Computed values

compound  system  theory  remark  O-H stretching frequency in the harmonic approximation [cm-1]  bond length d(O-H) [angstrom]  H Bader charge [e]
H_i in a-Ga-Zn-O (Ga:Zn = 1:1)  hydroxyl form, q = +1, O bound to Ga/Zn at 1.83/2.00 Å, next-closest O to H 1.46 Å away  r2SCAN  a learned potential made the glass; this method's wavenumbers just missed their lab check  2378  1.035  0.62